GaFeMn2 (space group #63) by r2SCAN => E_f -0.11 eV per atom
MnCl (manganese(I) chloride) (space group #11) by r2SCAN+U+rVV10 => E_f -0.94 eV per atom
LaYS3 (lanthanum yttrium sulfide) (space group #63) by r2SCAN+rVV10 => E_f -2.50 eV per atom
Eu2SiO4 (europium(II) orthosilicate) (space group #12) by PBE => E_f -2.92 eV per atom